First-principles data

compound	symmetry	case	theory	result
SbAsP₂	Cm, no. 8	-	r²SCAN+D3(BJ)	volume 25.2 Å³ per atom
Ra2ZnTeO6	Fm-3m	-	PET-MAD-S 1.6 (machine-learned potential)	lowest optical phonon at the zone centre (negative if imaginary) 105.4 cm⁻¹
Zr2SiGeO8	I-4m2	+1% biaxial strain in the (110) plane	G0W0+BSE	binding energy of the lowest direct exciton 0.807 eV; energy of the lowest bright exciton 6.668 eV; refractive index at 589 nm with excitons 2.035
Co₂TiSi₂	I4/mmm, no. 139	-	HSE06 hybrid DFT	density of states within about 0.2 eV of the Fermi level 0.347 states/eV per atom; shear modulus (Hill average) 109.4 GPa; Young's modulus (Hill average) 278.6 GPa; elastic constant C11 330.2 GPa; elastic constant C12 142.2 GPa; elastic constant C13 131.2 GPa